[ωB97X-D3(BJ)] gaseous Te(OH)(OtBu)⁺, doublet, cation of: (tert-butoxo)(hydroxo)tellurium: ZPVE = 3.789 eV
[ωB97X-D3(BJ)] gaseous YCl2(OSiMe3), name: dichloro(trimethylsiloxo)yttrium: ZPVE = 3.197 eV
[ωB97X-D3(BJ)] gaseous CoCp(CO)(py), name: carbonyl(cyclopentadienyl)(pyridine)cobalt (remark: a ground state's spin is unsure): ZPVE = 4.981 eV